{"formula": "MgO", "sg": "Fm-3m", "case": "Li on Mg's site next to Li on Mg's site, charge 0, spin 1, about D2h symmetry", "xc": "DD-PBE0 on HSE06 geometries", "remark": "HSE06, which gave the structure, may spread the hole too far", "sum of Li atomic spin populations [electrons]": 0.00, "sum of Mg atomic spin populations [electrons]": -0.03, "sum of O atomic spin populations [electrons]": 2.02}